First-principles data

compound & symmetry & theory & electron deformation potential [eV] \\
\hline
BiSiTe3 & P-31m & strained cells' levels (r²SCAN, without spin-orbit coupling) & 4.2 \\